Calculated properties

r2SCAN meta-GGA gives Ti₁₂CO₃N₂ (Cmm2) a cell volume per atom of 12 A^3/atom.